| Formula | Symmetry | Case | Method | Near-Fermi-level density of states (DOS, window half-width ≈ 0.2 eV) [states/eV per atom] |
|---|---|---|---|---|
| monoclinic Ca2Pd2Au3 intermetallic | C2/m | (100) facet, 13.4 Å slab | r²SCAN | 0.339 |